Simulation summary

Compound & Symmetry & Case & Method & Remark & Magnetic moment per atom [μB per atom] \\
\hline
MoReSe$_4$ & P$\bar{6}$m2 & - & SCAN & - & 0.00 \\
SbFeO2F2 & C2/c & - & DFT-HSE06 & - & 0.00 \\
Mn$_2$PtPd$_5$ & P4/mmm & - & LDA (VWN) & - & 1.04 \\
In$_2$CrO$_3$ & Pnma & - & DFT-r2SCAN & - & 0.50 \\
MnCo4Ni3 & P-4m2 & - & WC & - & 1.38 \\
zinc-blende NiO & F-43m & - & DFT-PBEsol & - & 0.86 \\
GeCo & Pm$\bar{3}$m & in the ferromagnetic phase & DFT-PBE & - & 0.43 \\
Sr$_2$FeOsO$_6$ & P4/mmm & P4/mmm configuration, 33% heteroatomic pairs & DFT-PBE & doubtful & 0.47 \\
Mo$_3$VS$_8$ & P$\bar{6}$m2 & - & PBE+D3(BJ) & - & 0.07 \\
HoAs & Fm-3m & -1.5% biaxial strain in the (110) plane & revTPSS & not the ground state & 1.98 \\
orthorhombic YCrO$_3$ & - & biaxial ε$_∥$ = +1%, (100) plane & DFT-r2SCAN & not the ground state & 0.60 \\
Y$_3$VO$_7$ & C222$_1$ & - & DFT-r2SCAN & - & 0.00 \\